Calculated properties

Compound	Symmetry	Case	Theory	δ(Os) relative to the ¹⁸⁹Ir source [mm/s]
Rb2OsF8	Imm2	189Os Mössbauer spectrum	r2SCAN	-0.13
OsMgYb2O6	R-3	189Os Mössbauer spectrum	r2SCAN	0.02